La2Pt3GaSi4 (space group C222, #21), Lu substitutional on La, site fraction 1/6 / SG4 (remark: doubtful: it includes the strain energy of another functional's geometry) / substitution energy E_sub: 0.8 eV
inverse Heusler Fe2CoGe, Pd substitutional on Co, site fraction 1/8 / r²SCAN (remark: doubtful: it includes the strain energy of another functional's geometry) / substitution energy E_sub: -0.1 eV
Ag3SbS2Se2 (space group C2, #5), Br substitutional on S, site fraction 1/8 / PET-MAD-S 1.6+D3(BJ) (machine-learned potential) / substitution energy E_sub: -0.5 eV
PuH2 (space group Fm-3m), Zr substituting for Pu, 1 in 8 / LDA (remark: not the ground state) / substitution energy E_sub: -0.9 eV